DFT results

PBEsol ΔSCF on r2SCAN+rVV10 geometries run on adsorbate-free Mo(110), C atom (bonded to H and 2 C, and to Mo of the surface; C-C 1.45 Å, C-surface Mo 2.20 Å; one of 3 alike) of intact adsorbed aniline, at a coverage of 0.89/nm² (remark: its lab check passed, but had no case like this) finished: core-level C 1s binding energy (from the Fermi level, calibrated to one measured line) = 284.39 eV
r2SCAN ΔSCF on r2SCAN+rVV10 geometries run on dried amorphous SiO2, with strained, exposed Si and 1.4 free OH per nm², C atom (bonded to 2 H and 2 C; the lower in binding energy of 2 such) of intact adsorbed BuSH, coverage 0.69 per nm² (remark: its lab check passed, but had no case like this; one small patch, and a learned potential made the glass; the surface is metastable, as it has a lower form) finished: core-level C 1s binding energy (from the vacuum level of the adsorbate-free surface, calibrated to one measured line) = 290.74 eV
r2SCAN ΔSCF on r2SCAN+rVV10 geometries run on adsorbate-free Ru(0001), C atom (in CO; bonded to O, and to Ru of the surface) of reacted CoCp(CO)2 (split into C6H5CoO (on Ru) and CO (on Ru)), at a coverage of 0.99/nm² (remark: its lab check passed, but had no case like this; other products may be lower) finished: core-level C 1s binding energy (from the Fermi level, calibrated to one measured line) = 285.63 eV
r2SCAN ΔSCF on r2SCAN+rVV10 geometries run on gaseous triisopropoxoaluminium (Al(OiPr)3), C atom (bonded to H, O and 2 C; one of 3 alike), isolated gas-phase molecule (remark: its lab check passed, but lacked some of these elements) finished: core-level C 1s binding energy (from the vacuum level, calibrated to one measured line) = 291.92 eV, core-level C 1s binding-energy shift (relative to C bonded to 4 H in gaseous CH4) = 1.08 eV, initial-state part of the C 1s shift (relative to C bonded to 4 H in gaseous CH4) = 1.97 eV, final-state (screening) part of the C 1s shift (relative to C bonded to 4 H in gaseous CH4) = -0.89 eV